{"formula": "OH-terminated amorphous HfO2 (6.7 OH nm⁻²)", "case": "reaction O-H* + HfCp(NMe2)3 → O-Hf(C5H5)(NMe2)2* + HNMe2 (HfCp(NMe2)3 = (cyclopentadienyl)tris(dimethylamido)hafnium) at a full inhibitor layer of octylphosphonic acid (bound by OctPO3H2 + OH* → PC8H17O3* + H* + H2O; 5.0 per nm²), supercell area of 1.19 nm²", "xc": "r2SCAN+rVV10", "remark": "not checked against measurements; a structure isn't fully relaxed; from a constrained structure, not a true saddle; one patch of a glass that a learned potential made; the reference layer relaxed to a lower form", "ΔE‡ relative to the separated reactants [eV]": 17.00, "activation barrier from the adsorbed state [eV]": 17.64, "ETS(inhibited) − ETS(uninhibited), each at its best site [eV]": 18.74}